[EAM (force field)] AlPtCoTi (I-4m2) (remark: doubtful: it relaxed to a cell whose proportions differ from the given one's by over 8%; without LO-TO splitting): highest-frequency Γ mode without LO–TO splitting = 318 cm^-1